First-principles data

compound; space group; method; remark; bulk elastic modulus [GPa]
TiTa2Ge2; P4/mbm; PET-MAD-S 1.6 (machine-learned potential); -; 157
FeMn2Pd2Ni3; P2/m; r²SCAN; not the ground state; 158
Co8TaTi3; P-4m2, No. 115; PET-OMat-S (machine-learned potential); -; 186
Sr3MgIn; Cmcm; SevenNet-l3i5 (machine-learned potential); -; 19
Zr2Fe8SiGe3; Amm2; PBEsol; -; 204
BeO2; Pa-3, No. 205; PBEsol; -; 214
TaPtGe; P21/m; r²SCAN; -; 195
MgCdZn2Si2O8; Pm; SevenNet-0+D3(BJ) (machine-learned potential); -; 172